{"formula": "PbSi4C5", "sg": "Cm", "xc": "WC", "theoretical band gap [eV]": 0.81}
{"formula": "CaPd5AlGa", "sg": "Fmm2", "xc": "DFT-r2SCAN", "theoretical band gap [eV]": 0.00}